Calculated properties

Q: What does CCSD(T)//ωB97X-D3(BJ) give for the gas-phase dissociative electron attachment e⁻ + BH2(OMe) → BH2 + OCH3⁻ (remark: not checked against measurements)?
A: The 0 K thermochemical limit for the reaction is 4.49 eV.

Task: estimate the PBE0-D3(BJ)//ωB97X-D3(BJ) result for the gas-phase electron-impact dissociative ionization e + SnF2(OH) → SnF(OH)⁺ + F + 2e (remark: not checked against measurements).
Answer: 0 K thermochemical limit for the reaction 12.78 eV

Q: What does PBE0-D3(BJ)//ωB97X-D3(BJ) give for the gas-phase ion-pair formation e⁻ + B(vinyl) → B⁺ + C2H3⁻ + e⁻ (remark: not checked against measurements)?
A: The 0 K thermochemical limit for the reaction is 12.33 eV.

Task: estimate the PBE0-D3(BJ)//ωB97X-D3(BJ) result for the gas-phase dissociative electron attachment e⁻ + AsHPh → AsPh + H⁻ (remark: not checked against measurements).
Answer: 0 K thermochemical limit for the reaction 2.25 eV